DFT results

pentatungsten trisilicide (I4/mcm) / r²SCAN / N_5d(E_F) of W in states/(eV·W atom) 0.64 / N_3p(E_F) of Si in states/(eV·Si atom) 0.062
Ca2Mg3Ir2 (C2/m) / r²SCAN / N_3d(E_F) of Ca in states/(eV·Ca atom) 0.29 / N_5d(E_F) of Ir in states/(eV·Ir atom) 0.39
Ba2Pd6BP (R-3m) / r²SCAN / N_5d(E_F) of Ba in states/(eV·Ba atom) 0.30 / N_4d(E_F) of Pd in states/(eV·Pd atom) 0.26 / N_2p(E_F) of B in states/(eV·B atom) 0.55 / N_3p(E_F) of P in states/(eV·P atom) 0.48
YZr2Cu9 (R-3m) / r²SCAN / N_4d(E_F) of Y in states/(eV·Y atom) 1.18 / N_4d(E_F) of Zr in states/(eV·Zr atom) 1.48 / N_3d(E_F) of Cu in states/(eV·Cu atom) 0.18
Sr3Al4Si2 (C2/m) / r²SCAN / N_4d(E_F) of Sr in states/(eV·Sr atom) 0.46 / N_3p(E_F) of Al in states/(eV·Al atom) 0.24 / N_3p(E_F) of Si in states/(eV·Si atom) 0.15
Y2Cu2Ga3 (Cmcm) / r²SCAN / N_4d(E_F) of Y in states/(eV·Y atom) 0.80 / N_3d(E_F) of Cu in states/(eV·Cu atom) 0.19 / N_4s(E_F) of Ga in states/(eV·Ga atom) 0.027 / N_4p(E_F) of Ga in states/(eV·Ga atom) 0.53
ScAg2Ga (F-43m) / r²SCAN / N_3d(E_F) of Sc in states/(eV·Sc atom) 0.90 / N_4d(E_F) of Ag in states/(eV·Ag atom) 0.078 / N_4s(E_F) of Ga in states/(eV·Ga atom) 0.020 / N_4p(E_F) of Ga in states/(eV·Ga atom) 0.44
Sr6IrSb2 (P-62m) / r²SCAN+rVV10 / N_4d(E_F) of Sr in states/(eV·Sr atom) 0.34 / N_5d(E_F) of Ir in states/(eV·Ir atom) 0.098 / N_5s(E_F) of Sb in states/(eV·Sb atom) 0.013 / N_5p(E_F) of Sb in states/(eV·Sb atom) 0.10
hcp iron (P63/mmc) / r²SCAN / N_3d(E_F) of Fe in states/(eV·Fe atom) 0.87
SrLa8Ir4 (C2/m) / r²SCAN / N_4d(E_F) of Sr in states/(eV·Sr atom) 0.87 / N_5d(E_F) of La in states/(eV·La atom) 0.81 / N_4f(E_F) of La in states/(eV·La atom) 0.071 / N_5d(E_F) of Ir in states/(eV·Ir atom) 0.10
Ca3Pd2Zn2 (Pbcm) / r²SCAN / N_3d(E_F) of Ca in states/(eV·Ca atom) 0.42 / N_4d(E_F) of Pd in states/(eV·Pd atom) 0.11 / N_3d(E_F) of Zn in states/(eV·Zn atom) 0.007
Sc8AgGa2 (C2/m) / r²SCAN / N_3d(E_F) of Sc in states/(eV·Sc atom) 0.72 / N_4d(E_F) of Ag in states/(eV·Ag atom) 0.068 / N_4s(E_F) of Ga in states/(eV·Ga atom) 0.009 / N_4p(E_F) of Ga in states/(eV·Ga atom) 0.13